| Compound | Space group | Method | Result |
|---|---|---|---|
| LaBiO3 | R3c | r2SCAN+rVV10 | density 7.93 g/cm³; energy above competing phases 76 meV/atom; cohesive energy 5.57 eV/atom |
| rhombohedral Li2CoTi3P6O24 | R3 | r2SCAN+U | density 2.97 g/cm³; energy above competing phases 41 meV/atom; states at Fermi level 0.16 per eV per atom |